- a-Al₂O₃ slab with 7.2 surface OH per nm², reaction [C3H4F3S]* + MoO2Cl2 → Cl* + [C3H4F3S]MoO2Cl at a full inhibitor layer of CF3C2H4SH (bound by CF3C2H4SH + OH* → C3H4SF3* + H2O; 2.7 per nm²), less one molecule per cell,, 1.11 nm² cell: r²SCAN+rVV10 (remark: not checked against measurements; one patch of a glass that a learned potential made; other bonds change too; the slab has a lower form) ΔE_rxn (separated reactants → separated products) -0.09 eV
- second intermediate in the aqueous cleavage of the Ge-O bond of Ge(OH)F2-OGe(OH)3 (a cluster model of GeO2) by H2O2 (keeping its O-O bond), 3 further explicit waters, etchant at 1 mol/L, associative path; at this point: adduct: ωB97M-V/SMD//B3LYP-D4 Ge(central)–O(leaving) Wiberg index 0.64, IAO net charge q(Ge) of the central atom 1.77 e, IAO charge q(O) of the leaving atom -0.95 e
- gas-phase ion-pair formation e⁻ + SnCl3(dmae) → SnCl3⁻ + dmae⁺ (rearranged) + e⁻, dmae: 2-dimethylaminoethoxo: r²SCAN-D4//ωB97X-D3(BJ) (remark: not checked against measurements) 0 K thermochemical threshold energy 4.55 eV
- Cl₂ adsorbed on H-terminated Si(110), with one H on each top Si atom, coverage 0.80 per nm², intact: r²SCAN+rVV10 (remark: at best metastable, as a reacted form is lower in r2SCAN+rVV10) net QTAIM charge of the adsorbate -0.08 e, vacuum level shift ΔE_vac due to adsorption 0.21 eV
- pristine Ir(111), surface Ir atom (bonded to 9 Ir, and to O of the adsorbate; 0.1 Å above the adsorbate-free surface's top heavy atom) beside intact adsorbed HCOOH, coverage 0.98 per nm²: r²SCAN on r²SCAN+rVV10 geometries ground-state q_Bader(Ir) 0.14 e, net Bader charge of the core-ionized iridium atom, core-hole charge included -0.02 e
- the aqueous cleavage of the Si-N bond of Si(NHSiH3)2F-NHSiH3 (a cluster model of silicon nitride) by water (helped by ethylenediamine), 3 further explicit waters, etchant at 1 mol/L, associative path: ωB97M-V/C-PCM//B3LYP-D4 (remark: this method missed its lab check) Gibbs free energy of TS4 (Si–N cleavage and H transfer) relative to the separated reactants at 25 °C 24.0 kJ/mol, product-complex free energy at 25 °C, referenced to the free reactants -11.2 kJ/mol
- Na substituted at the Ta position in non-crystalline Ru₅₀Ta₅₀, mean over sites: PBEsol on r²SCAN geometries (remark: not checked against measurements; a learned potential made the glass; only 1 site gave a value; sites were chosen for an easy hop of the host's atom) migration energy for exchange with a neighbouring Ta vacancy 0.23 eV
- Er-doped polar orthorhombic HfO₂ (Pca2₁) with Er on 18.8% of cation sites and charge-compensating vacancies on 4.69% of O sites, stress-free, one quasi-random Hf26Er6O61 cell, single domain, axis 1 the long one and 3 along the polarization as counted from fluorite: r2SCAN meta-GGA (remark: not checked against measurements; the polar phase is strongly distorted) piezoelectric coefficient d31 1.4 pm/V, piezoelectric coefficient d32 -0.7 pm/V, piezoelectric coefficient d15 4.4 pm/V, piezoelectric coefficient d24 9.6 pm/V
- β-Ga₂O₃ (#12), vacancy on the Ga sublattice, charge 0, spin 1/2, on the Ga site with 4 O at a mean 1.84 Å, about C1 symmetry, nucleus: O with 3 Ga at 1.84 to 1.92 Å, 2.56 Å from the atom with the most spin: HSE06 hybrid DFT (remark: this charge is never the stable one) smallest-magnitude principal value of the ¹⁷O hyperfine tensor -2.15 MHz, intermediate-magnitude principal value of the ¹⁷O hyperfine tensor -2.28 MHz, largest-magnitude principal value of the ¹⁷O hyperfine tensor -10.4 MHz, core-polarisation term of the isotropic ¹⁷O HFCC 1.74 MHz
- electron-induced dipolar dissociation of gaseous Rh(O)H into H⁻ and RhO⁺: PBE0-D3(BJ)//ωB97X-D3(BJ) (remark: not checked against measurements) 0 K thermochemical threshold energy 10.60 eV
- AlS/α-In₂Se₃ heterostructure (GaSe-type monolayer on polar monolayer), 2×2 on √3×√3 cells, rotated by 30°, the polar layer strained to fit, the polar layer's dipole away from GaSe-type AlS, which lies on its sixfold side: HSE06-D3(BJ) on r²SCAN+rVV10 geometries (remark: not checked against measurements) electrostatic potential jump across the slab, top minus bottom vacuum -1.269 V
- amorphous oxide with a metal composition of In:Ga:Zn = 2:1:1, O atom (neighbours Ga at 1.80 Å (which has 4 O), Zn at 1.91 Å (4 O), In at 2.19 Å (5 O); 2.47 Å from the defect) at interstitial H (charge -1; as H on metal; nearest metals In at 1.8 Å, Zn at 2.0 Å, In at 2.8 Å, In at 2.9 Å and Ga at 2.9 Å): r2SCAN meta-GGA (remark: such values missed their lab check; a learned potential made the glass; usually not the lowest form at this charge) ¹⁷O quadrupole coupling constant (C_Q) 4.23 MHz, asymmetry parameter of the nuclear quadrupole interaction 0.34
- Si_Al at the Σ5(210)[001] STGB in RuAl (CsCl structure), 0.84 solute atoms per nm²: r2SCAN meta-GGA shortest Si-Ru contact 2.36 Å, shortest Si-Al contact 2.65 Å, additional expansion perpendicular to the boundary plane vs. the clean boundary -0.01 Å
- gadolinium-doped wurtzite GaN (8.33% of cation sites), (0001) film at +1% biaxial strain, one quasi-random Ga44Gd4N48 cell: r²SCAN+rVV10 (remark: not checked against measurements) k_t² 4.1 %
- zinc-blende InAs (#216), Cl substituting for As, charge +2: r2SCAN meta-GGA Cl displacement from the ideal lattice site 0.00 Å
- SiH₄ + SiH₂ → Si₂H₆ (insertion, gas phase): ωB97X-D3(BJ) transition-state entropy at 298 K and 1 bar (relative to the separated reactants, singlet path) -121.7 J/(mol K), zero-point contribution to the transition-state enthalpy (relative to the separated reactants, singlet path) 13.0 kJ/mol